Simulation summary

Calculations on IrF adsorbed on the Ir(100) surface with rev-vdW-DF2 yield a shortest iridium-iridium bond from adsorbate to surface of 2.55 angstrom and an iridium–fluorine bond length in the adsorbate of 1.86 angstrom.